Q: What does r2SCAN meta-GGA give for Ge substituting for As in Cu9SbAs2S12 (I-42m) (1 in 4)?
A: The D(E) averaged from about 0.4 eV below to about 0.4 eV above EF is 0.282 states/eV per atom.

Task: estimate the GGA-PBEsol result for the He_i^{0} defect in MnCo7 (Fm-3m) (32-atom host supercell).
Answer: D(E) averaged from about 0.4 eV below to about 0.4 eV above EF 1.390 states/eV per atom, spin polarization ratio near the Fermi energy -11.63 %, net spin magnetic moment per cell 46.9 Bohr magnetons and highest spin magnetic moment among all atomic sites 2.042 Bohr magnetons

Task: estimate the HSE12 result for Ti5Cu3 (P4/mmm).
Answer: D(E) averaged from about 0.4 eV below to about 0.4 eV above EF 0.477 states/eV per atom

Task: estimate the HSE03 result for Ba2ScP2 (C2/c).
Answer: D(E) averaged from about 0.4 eV below to about 0.4 eV above EF 0.557 states/eV per atom

Q: What does HISS give for the v_Sn^{0} defect (site 1 of 2) in ordered Sn0.125Ge0.875 (Pm) (32-atom host supercell)?
A: The D(E) averaged from about 0.4 eV below to about 0.4 eV above EF is 0.108 states/eV per atom.

Q: What does GGA-PBEsol give for the Al_Co^{0} defect (8-fold site) in TiIr2Co3Al2 (P-4m2) (32-atom host supercell)?
A: The D(E) averaged from about 0.4 eV below to about 0.4 eV above EF is 0.667 states/eV per atom, the spin polarization ratio near the Fermi energy is -29.43 %, the net spin magnetic moment per cell is 11.07 Bohr magnetons and the highest spin magnetic moment among all atomic sites is 1.408 Bohr magnetons.

Q: What does GGA-PBEsol give for W6CoRh5 (P1)?
A: The D(E) averaged from about 0.4 eV below to about 0.4 eV above EF is 0.761 states/eV per atom.

Q: What does GGA-PBEsol give for the In_N^{0} defect in Mg6In2N (Fm-3m) (72-atom host supercell)?
A: The D(E) averaged from about 0.4 eV below to about 0.4 eV above EF is 0.390 states/eV per atom.

Q: What does DFT-LDA give for As substituting for S in Pt2SSeTe2 (P-3m1) (1 in 6)?
A: The D(E) averaged from about 0.4 eV below to about 0.4 eV above EF is 0.365 states/eV per atom.

Task: estimate the GGA-PBEsol result for MoRu2 (P3m1).
Answer: D(E) averaged from about 0.4 eV below to about 0.4 eV above EF 0.923 states/eV per atom

Task: estimate the rVV10 result for Fe substituting for Mn in YCuMnTe3 (Cmcm) (1 in 6).
Answer: D(E) averaged from about 0.4 eV below to about 0.4 eV above EF 0.369 states/eV per atom, spin polarization ratio near the Fermi energy -8.57 %, net spin magnetic moment per cell 26.85 Bohr magnetons and highest spin magnetic moment among all atomic sites 4.092 Bohr magnetons

Task: estimate the r2SCAN-L result for ZrPtGe (Pnma).
Answer: D(E) averaged from about 0.4 eV below to about 0.4 eV above EF 0.277 states/eV per atom

Q: What does mBEEF give for orthorhombic MnAl6?
A: The D(E) averaged from about 0.4 eV below to about 0.4 eV above EF is 0.281 states/eV per atom.

Task: estimate the HISS result for Li substituting for Co (site 1 of 2) in Co2Si (Pnma) (1 in 16).
Answer: D(E) averaged from about 0.4 eV below to about 0.4 eV above EF 0.129 states/eV per atom, spin polarization ratio near the Fermi energy 60.23 %, net spin magnetic moment per cell 18 Bohr magnetons and highest spin magnetic moment among all atomic sites 1.733 Bohr magnetons

Q: What does r2SCAN meta-GGA give for the v_Al^{0} defect (next to 4 Ag and 8 Al) in Ag3Al5 (P2/m) (32-atom host supercell)?
A: The D(E) averaged from about 0.4 eV below to about 0.4 eV above EF is 0.322 states/eV per atom.

Task: estimate the BEEF-vdW result for the Al_Si defect in IrPtSi4 (Fddd) (1 out of 16).
Answer: D(E) averaged from about 0.4 eV below to about 0.4 eV above EF 0.246 states/eV per atom

Task: estimate the BEEF-vdW result for Cu2Ge (P4/nmm).
Answer: D(E) averaged from about 0.4 eV below to about 0.4 eV above EF 0.326 states/eV per atom

Q: What does HSE06 hybrid DFT give for RbAgInCl6 (C2) (remark: doubtful: the average over energy may be far from the value at the Fermi level itself, and can even change the other way)?
A: The D(E) averaged from about 0.4 eV below to about 0.4 eV above EF is 0.307 states/eV per atom.

Q: What does r2SCAN meta-GGA give for a neutral U vacancy in U2W (I4/mmm) (27-atom cell)?
A: The D(E) averaged from about 0.4 eV below to about 0.4 eV above EF is 1.923 states/eV per atom.

Task: estimate the r2SCAN meta-GGA result for the Fe_Co^{0} defect in Ti2FeCoSb2 (I-42d) (24-atom host supercell) (remark: doubtful).
Answer: D(E) averaged from about 0.4 eV below to about 0.4 eV above EF 0.392 states/eV per atom, spin polarization ratio near the Fermi energy -75.81 %, net spin magnetic moment per cell 4.99 Bohr magnetons and highest spin magnetic moment among all atomic sites 1.957 Bohr magnetons

Q: What does rev-vdW-DF2 give for Ba3ScZr2O9 (P-3m1)?
A: The D(E) averaged from about 0.4 eV below to about 0.4 eV above EF is 0.587 states/eV per atom.

Q: What does GGA-PBEsol give for the Cd_Mg defect (12-fold site) in Mg8YAg4 (C2/m) (1 out of 16)?
A: The D(E) averaged from about 0.4 eV below to about 0.4 eV above EF is 0.483 states/eV per atom.

Q: What does HSE12 give for the Pd_Al defect in fluorite-type PtAl2 (1 out of 16)?
A: The D(E) averaged from about 0.4 eV below to about 0.4 eV above EF is 0.322 states/eV per atom.

Task: estimate the GFN1-xTB (tight binding) result for the Nb_Mo^{0} defect in NbMoSe4 (R3m) (24-atom host supercell) (remark: doubtful: it relaxed to a cell whose proportions differ from the given one's by over 8%).
Answer: D(E) averaged from about 0.4 eV below to about 0.4 eV above EF 0.850 states/eV per atom

Q: What does rev-vdW-DF2 give for the Sb_Sn defect in L12 Pt3Sn (Pm-3m) (1 out of 8)?
A: The D(E) averaged from about 0.4 eV below to about 0.4 eV above EF is 0.383 states/eV per atom.

Q: What does SG4 give for Ir substituting for Rh in YRuRh2C (Cmmm) (1 in 12)?
A: The D(E) averaged from about 0.4 eV below to about 0.4 eV above EF is 0.529 states/eV per atom.

Task: estimate the r2SCAN+SOC result for a neutral Sn vacancy in TiNbZnSn (Pmmm) (32-atom cell).
Answer: D(E) averaged from about 0.4 eV below to about 0.4 eV above EF 0.545 states/eV per atom

Task: estimate the PBEsol+SOC result for PuCl3 (P6_3/m) (remark: doubtful).
Answer: D(E) averaged from about 0.4 eV below to about 0.4 eV above EF 1.446 states/eV per atom

Task: estimate the r2SCAN+D3(BJ) result for Zr7P4 (P-1).
Answer: D(E) averaged from about 0.4 eV below to about 0.4 eV above EF 0.611 states/eV per atom

Task: estimate the GGA-PBEsol result for Hg substituting for Ag in Ag3AsO4 (P-43n) (1 in 12).
Answer: D(E) averaged from about 0.4 eV below to about 0.4 eV above EF 0.070 states/eV per atom

Task: estimate the GGA-PBEsol result for a neutral H interstitial in BaSrFeO4 (Cmcm) (28-atom cell).
Answer: D(E) averaged from about 0.4 eV below to about 0.4 eV above EF 0.377 states/eV per atom, spin polarization ratio near the Fermi energy -62.31 %, net spin magnetic moment per cell 13.52 Bohr magnetons and highest spin magnetic moment among all atomic sites 3.204 Bohr magnetons

Task: estimate the HSE06 hybrid DFT result for a neutral Mg-on-Pd antisite (6-fold site) in MgZrPd (P31m) (27-atom cell) (remark: doubtful: the average over energy may be far from the value at the Fermi level itself, and can even change the other way).
Answer: D(E) averaged from about 0.4 eV below to about 0.4 eV above EF 0.652 states/eV per atom